Calculations on the V_O–F_O complex in alpha-SnO (P4/nmm) with HSE06 yield a metastable transition level above valence band (+3/+2) of 0.36 eV, a metastable transition level below conduction band (+3/+2) of 0.25 eV, a metastable transition level above valence band (+2/+1) of 0.03 eV and a metastable transition level below conduction band (+2/+1) of 0.59 eV.
Calculations on the cubic Y2CaO4 (111) surface (Fd-3m) (outermost layer a half layer of Y, subsurface Ca) with r2SCAN yield a surface energy of 1.51 J/m2.
With r2SCAN, we obtain for S in dilute solid solution in orthorhombic AlRhCe (Pnma) (remark: it replaces Rh) a heat of solution at saturation of 1.68 eV and a change of volume of 8.2 Å³ per solute atom.
Calculations on the (101) surface of CaCo2Ge2 (I4/mmm) (ending in Ge over Co) with r2SCAN yield a work function of 4.59 eV.
Calculations on the tetragonal BiSrSe2F (112) surface (P4/nmm) (outermost layer Se (out of SrSe), subsurface Bi, a half layer of F, Se, Sr (out of SrSe) and SrSe) with r2SCAN+rVV10 yield a surface energy of 0.59 J/m2.
With r2SCAN, we obtain for the orthorhombic AlW2V (100) surface (Ama2) (outermost layer a half layer of W, subsurface VWAl) an outer atoms move out from slab middle (W) of -0.09 Å.
Calculations on the monoclinic W2AgLaO8 (010) surface (C2/m) (outermost layer La, subsurface 2 O and W) with r2SCAN yield a surface energy of 0.83 J/m2.
Calculations on a randomly mixed alloy of Zn(InxAl1−x)2Te4 (x = 0.25) (I-4) with HSE06 yield a calculated band gap of 2.16 eV.
Calculations on the orthorhombic LiVO5P (001) surface (Pnma) (outermost layer a half layer of O, subsurface V, O, P, Li2O4, P, O, V and 4 O, from the bulk band edges) with HSE06 yield an ionization energy of 6.83 eV.
With HSE06, we obtain for the cubic CoSbS (100) surface (P213) (outermost layer SbS, subsurface Co, from the bulk band edges) an electron affinity of 4.12 eV.
Calculations on the β-AlAgO2 (110) surface (outermost layer Ag, subsurface Ag and O, from the bulk band edges) with HSE06 yield an electron affinity of 3.85 eV.
With r2SCAN, we obtain for a random alloy of Cu2ZnGe0.25Sn0.75S4 (I-42m) a formation energy of -0.57 eV/atom.